[transition-state theory on optB88-vdW//r2SCAN+rVV10] clean (111) surface of copper, bis(ethylcyclopentadienyl)ruthenium adsorbed on a full inhibitor layer of isopropanol (bound by iPrOH → C3H7O* + ½ H2; 3.4 per nm²), 1.48 nm² cell, gas at 10 Pa (remark: not checked against measurements; with estimated vibrations): log10 of the equilibrium fractional coverage by the intact molecule at 250 °C, ignoring reactions = -7.6
[transition-state theory on rev-vdW-DF2//r2SCAN+rVV10] bare noncrystalline HfO2, Mo(CO)6 adsorbed, 1.19 nm² cell, gas at 10 Pa (remark: this method missed its lab check on desorption; one patch of a glass that a learned potential made): log10 of the equilibrium fractional coverage by the intact molecule at 250 °C, ignoring reactions = -6.4
[transition-state theory on optB88-vdW//r2SCAN+rVV10] bare W(110), HfCl4 adsorbed on a full inhibitor layer of octylphosphonic acid (bound by OctPO3H2 → PC8H18O3* + ½ H2; 5.4 per nm²), less one molecule per cell,, 1.48 nm² cell, gas at 10 Pa (remark: not checked against measurements; the reference layer relaxed to a lower form; with estimated vibrations): log10 of the equilibrium fractional coverage by the intact molecule at 250 °C, ignoring reactions = -8.6
[transition-state theory on r2SCAN+rVV10] clean TiN(100) surface, tris(methylcyclopentadienyl)yttrium adsorbed on a full inhibitor layer of aniline (bound by aniline → C6H6N* + ½ H2; 4.5 per nm²), 1.78 nm² cell, gas at 10 Pa (remark: not checked against measurements; with estimated vibrations): log10 of the equilibrium fractional coverage by the intact molecule at 250 °C, ignoring reactions = -9.9